Computed values

Crystal & Space group & Case & Method & Remark & Result \\
\hline
VCoSi & F$\bar{4}$3m, cubic & (110) slab, 11.4 Å film & DFT-LDA & - & work function 4.7 eV \\
ordered NbW$_{0.5}$Mo$_{1.5}$ & Cmm2, orthorhombic & (010) slab, 9.0 Å film & GGA-PBE & doubtful: it includes the strain energy of another functional's geometry & surface energy 2.6 J/m2 \\
NbWS$_{2}$Te$_{2}$ & Cm, monoclinic & free-standing 2D crystal, 2 layers & r2SCAN+D3(BJ) & doubtful & work function 4.9 eV \\
SrPd$_{2}$As$_{2}$ & I4/mmm, tetragonal & Ag$_\text{Pd}$, 25% Ag & WC & - & density of states within about 0.4 eV of the Fermi level 0.353 states/eV per atom \\
CdSn5O6 & Pmm2 & Sb substituting for Sn (site 2 of 3), 1 in 10 & GGA-PBE & - & lattice constant a 3.850 Å; lattice constant b 11.63 Å; lattice constant c 4.889 Å; mean distance from the doped site to its 4 nearest neighbours 2.111 Å; change in volume per atom -2.259 % \\
CsRbSnI$_{6}$ & F$\bar{4}$3m, cubic & - & revTPSS & - & volume 46 Å³/atom \\
SiO2 & P1 & Ga substituting for Si (site 2 of 4), 1 in 8 & revPBE & - & net spin moment of the cell 1 μB; largest spin moment on one atom 0.132 μB \\
hcp terbium metal & P6$_{3}$/mmc, hexagonal & (0001) slab, 5.6 Å film & r²SCAN & doubtful: it includes the strain energy of another functional's geometry & surface energy 0.7 J/m2 \\